When MoO₂Br₂* + Si* → MoO₂Br* + SiBr* on Si-terminated Mo₃Si(110) with a Si precoverage of 17.7 per nm² (surface cell area 1.35 nm²) is calculated with rev-vdW-DF2 (remark: the surface itself rearranges; the layer rearranges into a higher form than its reference, and a lower one may exist; the search may have missed a lower arrangement of the layer; a lower path, on which other bonds change too, may exist), the r(Mo···Br) of the scissile bond in the transition structure is 3.34 Å, the bromine-silicon distance in the activated complex (bond being formed) is 2.47 Å, the transition-state imaginary-mode wavenumber with immobile slab atoms, sign dropped is 33 cm^-1, the q_ads(TS), net Bader charge is -2.78 e and the ZPE correction to Ea,fwd is -0.01 eV.